Within r²SCAN, orthorhombic FrAsO2 (Pbcm) is found to have a calculated Eg of 4.22 eV.
triclinic C20H14ClNO4 (P-1) was studied in r2SCAN+rVV10, where its Cl NQCC (absolute value) equals 69.0 MHz and its highest NQR transition frequency for Cl equals 34.5 MHz.